DFT-r2SCAN run on 3R-gallium monoselenide finished: calculated Kane energy E_P of the lowest direct interband transition = 3.13 eV, calculated absorption onset relative to the band gap = 0.74 eV